DFT results

double perovskite Ba2ScNbO6 by GGA-PBEsol => bulk modulus B 160 GPa
rutile-type nickel difluoride by MACE-MPA-0 (machine-learned potential) => bulk modulus B 101 GPa; vs measured: bulk modulus 120.7 GPa (adiabatic)
copper (Cu) (#225) by MEAM (force field) => bulk modulus B 142 GPa; vs measured: bulk modulus 131 GPa (approximate)
SnSi2 (#74), in the unit cell of GeSi2 by GGA-PBEsol => bulk modulus B 127 GPa
TaSi7C8 (#156) by PET-OMAD-S (machine-learned potential) => bulk modulus B 210 GPa
B4 magnesium monoxide, in the unit cell of ZnO by MACE-MPA-0 (machine-learned potential) => bulk modulus B 108 GPa; vs measured: unstrained MgO (Fm-3m): bulk modulus 162.2 GPa (298 K, isothermal)
zirconium(IV) silicate (ZrSiO4) (#65) by SevenNet-l3i5 (machine-learned potential) => bulk modulus B 247 GPa; vs measured: ZrSiO4 (zircon, I41/amd): bulk modulus 227 GPa (single crystal, 298 K, assumed K' of 6.5; data considered anomalous, high-pressure X-ray diffraction)
Na4AuBiS4 (C2/m) by PET-MAD-S 1.6 (machine-learned potential) => bulk modulus B 32 GPa
CsAgF2 (#123) by PBE+D3 => bulk modulus B 34 GPa
In3Ga2AlSb6 (#8) by PET-OMAD-S (machine-learned potential) => bulk modulus B 45 GPa
NBT (NaBiTi2O6) (#99) by GGA-PBE => bulk modulus B 62 GPa
ordered CdS0.25Se0.5Te0.25 (#156) by Stillinger-Weber (force field) => bulk modulus B 51 GPa